Q: What does HSE06 give for BiMgRaH [#156]?
A: The m$_e$* is 0.22 m₀.

Q: What does LDA give for AlZr$_4$N$_3$ [#221]?
A: The enthalpy of formation is -1.15 eV per atom.

Q: What does optB86b-vdW give for RuPdSi2 [Pmc21]?
A: The calculated energy gap is 0.00 eV.

Q: What does r2SCAN give for AuNbTi [#129] (+1.6% axial strain in the [100] direction)?
A: The N(E) within ~0.2 eV of E$_F$ is 0.862 states/eV per atom, the E(ε) − E(0) is 1.488 meV atom⁻¹ and the uniaxial stress σ (positive in tension) is 1.973 GPa.

Task: estimate the HSE06 result for Mg$_2$Pd$_2$Sc [#164] (using the ScPd$_2$In$_2$ cell parameters).
Answer: N(E) within ~0.2 eV of E$_F$ 0.457 states/eV per atom

Q: What does PBEsol give for ordered Ba$_{0.5}$Sr$_{0.5}$In [#123] (remark: without LO-TO splitting)?
A: The top zone-centre optical mode is 114 1/cm.

Task: estimate the PBEsol result for MgSe$_2$ [#166].
Answer: N(E) within ~0.2 eV of E$_F$ 0.118 states/eV per atom

Task: estimate the PBEsol result for CoNiSe$_2$ [#166].
Answer: N(E) within ~0.2 eV of E$_F$ 0.868 states/eV per atom, Fermi velocity averaged over the Fermi surface 2.004 10⁵ m/s, degree of spin polarisation around E$_F$ -57.48 %, Hill shear modulus 26.56 GPa, Young's modulus (Voigt–Reuss–Hill average) 72.87 GPa and C11 101.4 GPa

Task: estimate the AM05 result for HfCu$_2$STe$_2$ [#12] (remark: doubtful: it includes the strain energy of another functional's geometry).
Answer: enthalpy of formation -0.60 eV per atom

Q: What does r2SCAN give for La$_4$S$_2$TeSeH$_4$ [#12] (+1.5% biaxial strain parallel to (010), zero out-of-plane strain)?
A: The average nearest-neighbor distance is 2.632 Å, the shortest S nearest-neighbour distance is 3.041 Å and the d$_{max}$ from S to its first coordination shell is 3.133 Å.

Q: What does PET-MAD-S 1.6 (machine-learned potential) give for Sn$_2$TaTi$_3$ [#164]?
A: The bulk modulus K is 132 GPa.

Task: estimate the PBEsol result for VHfTa$_2$N$_4$ [#99].
Answer: bulk modulus K 320 GPa